First-principles data

Within DFT-HSE06, TaWCN(11$\bar{2}$0) (space group P$\bar{6}$m2) (film thickness 5.8 Å) (remark: doubtful: it includes the strain energy of another functional's geometry) is found to have a surface energy of 3.51 J m-2.